Simulation summary

r2SCAN+rVV10 gives hexagonal MoS2(0001) on top of 4H SiC(0001)A a minimum atom–atom distance between film and substrate of 2.35 Å.
r2SCAN+rVV10 predicts that H-phase Ti2AlN(0001) on top of hexagonal AlN(0001)A, coincidence cell 3 has a minimum atom–atom distance between film and substrate of 1.98 Å and an interfacial dipole shift of -0.220 eV.
r2SCAN+rVV10 predicts that face-centered cubic Pt(100) on top of cubic Ge(100) has a minimum atom–atom distance between film and substrate of 2.49 Å and an interfacial dipole shift of 1.22 eV.
r2SCAN+rVV10 gives face-centered cubic Al(111) on top of tetragonal YPO4(110) a minimum atom–atom distance between film and substrate of 1.95 Å and an interfacial dipole shift of 0.639 eV.
r2SCAN+rVV10 predicts that cubic TaN(100) on top of zircon-type HfSiO4(110) has a minimum atom–atom distance between film and substrate of 2.12 Å and an interfacial dipole shift of -0.471 eV.
r2SCAN+rVV10 gives cubic ScB12(100) on top of orthorhombic K2Se3(010) a minimum atom–atom distance between film and substrate of 2.08 Å and an interfacial dipole shift of -0.0705 eV.
r2SCAN+rVV10 predicts that orthorhombic Si2CN4(100) on top of SiO2(100) [P41212] has a minimum atom–atom distance between film and substrate of 1.63 Å.
r2SCAN+rVV10 predicts that orthorhombic Y4C5(010) on top of hexagonal BN(0001) has a minimum atom–atom distance between film and substrate of 1.69 Å and an interfacial dipole shift of -0.183 eV.
r2SCAN+rVV10 gives cubic ScPt3(100) on top of rhombohedral perovskite CsGeI3(11-20), coincidence cell 2 a minimum atom–atom distance between film and substrate of 2.37 Å and an interfacial dipole shift of -0.312 eV.
r2SCAN+rVV10 gives face-centered cubic Al(100) on top of trigonal La2O3(0001), coincidence cell 2 a minimum atom–atom distance between film and substrate of 1.80 Å and an interfacial dipole shift of 1.78 eV.
r2SCAN+rVV10 predicts that I4/mmm WSi2(101) on R-3c Al2O3(0001) has a minimum atom–atom distance between film and substrate of 1.80 Å and an interfacial dipole shift of 1.26 eV.
r2SCAN+rVV10 predicts that hexagonal NbN(10-10) on top of cubic ZnSe(110) has a minimum atom–atom distance between film and substrate of 2.09 Å and an interfacial dipole shift of -0.193 eV.
r2SCAN+rVV10 predicts that NaCl-type ThP(100) on top of cubic Si(100) has a minimum atom–atom distance between film and substrate of 2.36 Å and an interfacial dipole shift of -1.66 eV.
r2SCAN+rVV10 predicts that hexagonal Tm(0001) on top of B1 MgO(100) has a minimum atom–atom distance between film and substrate of 2.29 Å and an interfacial dipole shift of 2.08 eV.
r2SCAN+rVV10 predicts that CsCl-type HoRh(100) on top of monoclinic ZrO2(11-1) has a minimum atom–atom distance between film and substrate of 2.29 Å and an interfacial dipole shift of 0.437 eV.
r2SCAN+rVV10 predicts that tetragonal MoB(001) on top of tetragonal SnF4(001), coincidence cell 2 has a minimum atom–atom distance between film and substrate of 2.18 Å and an interfacial dipole shift of -2.29 eV.
r2SCAN+rVV10 gives CdI2-type PdTe2(0001) on top of orthorhombic MoO3(100) a minimum atom–atom distance between film and substrate of 3.12 Å and an interfacial dipole shift of -1.77 eV.
r2SCAN+rVV10 predicts that orthorhombic CuSe2(010) on top of hexagonal WSe2(0001) has a minimum atom–atom distance between film and substrate of 3.34 Å and an interfacial dipole shift of 0.167 eV.
r2SCAN+rVV10 predicts that Pa-3 PdSb2(100) on Pnma SrH2(001) has a minimum atom–atom distance between film and substrate of 1.69 Å and an interfacial dipole shift of 1.75 eV.
r2SCAN+rVV10 predicts that hexagonal Yb3Si5(10-10) on top of trigonal InSiTe3(0001) has a minimum atom–atom distance between film and substrate of 3.04 Å and an interfacial dipole shift of -1.25 eV.
r2SCAN+rVV10 gives hexagonal close-packed Lu(10-10) on top of cubic LiCl(100) a minimum atom–atom distance between film and substrate of 2.72 Å and an interfacial dipole shift of 0.989 eV.
r2SCAN+rVV10 predicts that R-3m Bi3Se4(0001) on Fm-3m BaF2(111) has a minimum atom–atom distance between film and substrate of 3.32 Å and an interfacial dipole shift of 0.483 eV.
r2SCAN+rVV10 gives P63/mmc Ti(0001) on C2 BaTi2O5(001) a minimum atom–atom distance between film and substrate of 1.92 Å and an interfacial dipole shift of 2.72 eV.
r2SCAN+rVV10 predicts that Pnnm CuSe2(010) on P4/nmm WO3(001) has a minimum atom–atom distance between film and substrate of 2.45 Å and an interfacial dipole shift of -1.39 eV.
r2SCAN+rVV10 predicts that cubic CaO(100) on top of cubic Cu3TaSe4(100) has a minimum atom–atom distance between film and substrate of 1.85 Å.
r2SCAN+rVV10 predicts that rutile-type RuO2(100) on top of cubic InAs(110) has a minimum atom–atom distance between film and substrate of 1.84 Å and an interfacial dipole shift of 1.54 eV.
r2SCAN+rVV10 gives tetragonal MnAl(001) on top of cubic ZnS(100), coincidence cell 2 a minimum atom–atom distance between film and substrate of 2.33 Å.
r2SCAN+rVV10 gives P4/mmm TiAlN2(001) [rock salt (100)] on R-3c InF3(11-20), fit 2 a minimum atom–atom distance between film and substrate of 1.81 Å and an interfacial dipole shift of -4.13 eV.
r2SCAN+rVV10 predicts that cubic Fe(110) on top of trigonal GeO2(01-11), coincidence cell 2 has a minimum atom–atom distance between film and substrate of 1.86 Å and an interfacial dipole shift of -1.06 eV.
r2SCAN+rVV10 predicts that full-Heusler Co2FeAl(110) on top of orthorhombic CaZrO3(100) has a minimum atom–atom distance between film and substrate of 1.93 Å and an interfacial dipole shift of 1.33 eV.
r2SCAN+rVV10 predicts that orthorhombic Si2N2O(110) on top of cubic C(110), coincidence cell 2 has a minimum atom–atom distance between film and substrate of 1.39 Å.
r2SCAN+rVV10 predicts that Fm-3m NiSi2(111) on R-3m B(10-11) has a minimum atom–atom distance between film and substrate of 1.96 Å.